Calculated properties

compound; symmetry; theory; remark; formation enthalpy [eV atom⁻¹]
Rb4NaInLi2Te4; I-42m, #121; DFT (PBEsol); -; -0.85
barium bismuth sulfide BaBi2S6; P-31m, #162; DFT-LDA; doubtful: it includes the strain energy of another functional's geometry; -0.39
cadmium magnesium telluride Cd5Mg2Te7; R3m, #160; DFT-LDA; doubtful: it includes the strain energy of another functional's geometry; -0.37
lanthanum lutetium aluminum oxide La2LuAlO6; I4/m, #87; r2SCAN meta-GGA; -; -3.68